## Pd₅TlAs (space group P4/mmm, tetragonal)
r²SCAN results
ρλ along the worst axis: 40.0 ×10⁻¹⁶ Ω m²

## In (space group P63/mmc)
r²SCAN results
reflectivity at 450 nm: 91 %
reflectivity at 550 nm: 92 %
reflectivity at 633 nm: 92 %
reflectivity at 650 nm: 92 %

## CeUH2Cl4 (space group P-6m2)
r2SCAN+rVV10 results
occupation n_5f per U atom: 3.2
centroid of the occupied U 5f PDOS (E_VBM = 0): -0.38 eV
occupation n_1s per H atom: 1.1
centroid of the occupied H 1s PDOS (E_VBM = 0): -4.35 eV
occupation n_3p per Cl atom: 5.3
centroid of the occupied Cl 3p PDOS (E_VBM = 0): -5.21 eV

## C₁₂H₉CdCl₂N₃ (space group P1̄, triclinic)
r2SCAN+rVV10 results
avg. Bader vol. (Cd): 17.0 Å^3
avg. Bader vol. (C): 9.8 Å^3
avg. Bader vol. (N): 13.4 Å^3
avg. Bader vol. (H): 5.8 Å^3
avg. Bader vol. (Cl): 32.4 Å^3